Calculated properties

When an individual magnesium atom adsorbed on Si(111) whose outermost atoms are each terminated by one hydrogen atom is calculated with HSE06//r2SCAN+rVV10 (remark: the same calculation in r2SCAN+rVV10 missed its lab check on barriers), the lowest hopping diffusion barrier is 0.004 eV.

We ran LAK ΔSCF on r2SCAN geometries on a Ga atom (neighbours O at 1.87, 1.90, 1.93, 2.01 and 2.01 Å; nearest metal Ga at 2.80 Å; 2.31 Å from the defect) at interstitial H (charge +1; as a hydroxyl; nearest metals Ga at 2.3 Å, In at 2.7 Å, Ga at 3.1 Å, In at 3.3 Å and Ga at 3.3 Å) in a-InGaO (In:Ga = 1:2) (remark: not checked against measurements; a learned potential made the glass; without the cell's charged background, about 0.2 eV higher per unit of positive charge) and found that its Ga 2p BE shift vs. mean Ga BE of the defect-free film is 0.28 eV.